Computed values

Within r2SCAN, Ca1 O3 Pd1 (P6322) (remark: doubtful) is found to have a CBM effective mass of 2.12 m0.
Within PBEsol, Mg3Y2O6 (R3m) is found to have a CBM effective mass of 0.47 m0.
S2 Sc6 Se2 Te5 (C2/m) was studied in r2SCAN+D3(BJ) (remark: doubtful), where its CBM effective mass equals 0.60 m0.
Within PBEsol, Ca1 Mg2 P2 (P-3m1) is found to have a CBM effective mass of 0.39 m0.
Within PBEsol, Cs2ZnMgI2Br4 (I4/mmm) is found to have a CBM effective mass of 0.21 m0.
Al2 N1 P1 (Pmn21) was studied in LDA (remark: doubtful: the gap is so narrow that the bands may be inverted), where its CBM effective mass equals 0.24 m0.
Within TASK, Cs1 I6 In1 Tl1 Y1 (R3) (remark: doubtful) is found to have a CBM effective mass of 3.30 m0.
Within rMS-RPBEl, YAgSeTe (R-3m) is found to have a CBM effective mass of 0.57 m0.
Within r2SCAN, RbNaLiSb (R3m) is found to have a CBM effective mass of 0.17 m0.
Within WC, Ba1 Cl1 Lu1 O6 (P312) is found to have a CBM effective mass of 0.59 m0.
Cd1 Rb2 Se4 Th1 (P2/m) was studied in r2SCAN+D3(BJ)+SOC, where its CBM effective mass equals 0.35 m0.
Cs1 Ir1 Se2 (P63/mmc) was studied in r2SCAN, where its CBM effective mass equals 0.35 m0.
aluminum orthoniobate (AlNbO4) (Cmmm) was studied in mBEEF, where its CBM effective mass equals 0.93 m0.
Within HISS, MgHgS2 (Pmn21) is found to have a CBM effective mass of 0.25 m0.
Within r2SCAN, Ca1 O5 Sr4 (I4/m) (remark: doubtful) is found to have a CBM effective mass of 0.53 m0.
Within r2SCAN, As2 Ba2 Sr1 (P-3m1) is found to have a CBM effective mass of 0.42 m0.